DD-RSH-CAM run on AgGaTe2 (space group I-42d, #122), +3.6% shear deformation between [100] and [001] finished: theoretical electronic band gap = 1.29 eV [measured: unstrained AgGaTe2 (chalcopyrite, I-42d): band gap 1.32 eV (300 K)]